Calculated properties

Q: What does r²SCAN give for rhombohedral CsIrS2 [R-3m]?
A: The hole effective mass (harmonic mean over directions) is 0.795 m_0.

Q: What does GGA-PBEsol give for rhombohedral FeScF6 [R-3] (remark: doubtful)?
A: The hole effective mass (harmonic mean over directions) is 1.658 m_0.

Task: estimate the r²SCAN result for cubic Cs2CaMgF6 [Fm-3m] (remark: doubtful).
Answer: hole effective mass (harmonic mean over directions) 2.067 m_0

Task: estimate the r²SCAN result for rhombohedral Rb4CdP2 [R-3m].
Answer: hole effective mass (harmonic mean over directions) 2.165 m_0

Q: What does LDA give for Al3BP2As2 [Pmm2]?
A: The hole effective mass (harmonic mean over directions) is 0.294 m_0, the G_VRH is 51.70 GPa, the E_VRH is 131.2 GPa, the ν_VRH is 0.268 and the calculated Vickers hardness (empirical relation) is 7.806 GPa.

Task: estimate the GGA-PBEsol result for monoclinic AgCa2Br5 [C2/c] (remark: doubtful).
Answer: hole effective mass (harmonic mean over directions) 0.864 m_0

Q: What does r²SCAN+rVV10 give for Zr4Fe2Pd2Bi3Sb [C2]?
A: The hole effective mass (harmonic mean over directions) is 1.239 m_0.

Task: estimate the GGA-PBEsol result for monoclinic ordered AgIn0.5Ga0.5F3 [C2/m] (remark: doubtful: two programs disagree under PBEsol).
Answer: hole effective mass (harmonic mean over directions) 1.024 m_0